SiGe(112̄0) surface (P3m1), 3.9 Å film with H-terminated surfaces by GGA-PBE → ionization energy 4.99 eV
C15 HfNi₂, Pd on the Ni site, 1 out of 16 by GGA-PBE → lattice constant a 6.960 Å, mean distance from the doped site to its 6 nearest neighbours 2.527 Å, change in volume per atom 1.693 %
NbW2MoSe8 (P-6m2), neutral Nb-on-W antisite, 36-atom cell by r²SCAN+D3(BJ) → mean outward shift of the defect site's first shell of neighbours 0.035 Å, largest shift of a host atom 0.043 Å
TiAgAl2 (P4/mmm) by r²SCAN+D3(BJ)-ATM → elastic constant C13 105.0 GPa, elastic constant C33 141.6 GPa, elastic constant C44 86.69 GPa, Poisson's ratio (Hill average) 0.298, longitudinal speed of sound in a polycrystal 5.982 km/s, transverse speed of sound in a polycrystal 3.210 km/s
HZO(110) surface (I4₁/a), 5.4 Å thin film by GGA-PBEsol → electron affinity 2.39 eV
GeSb2Se4 (R-3m) by r²SCAN (remark: doubtful) → density of states within about 0.2 eV of the Fermi level 0.335 states/eV per atom
Cu2Sb-type manganese aluminum germanide(001) surface, 5.8 Å thin film by GGA-PBEsol → density of states within about 0.2 eV of the Fermi level 0.443 states/eV per atom, spin polarisation near the Fermi level 25.43 %, largest spin moment on one atom 2.152 μB
CdIn₂(001) surface (C2/m), 22.8 Å thin film by GGA-PBE → density of states within about 0.2 eV of the Fermi level 0.434 states/eV per atom